Simulation summary

## ScAgNiGa [F-43m]
PET-OMat-S (machine-learned potential) results
volume: 15.9 A^3/atom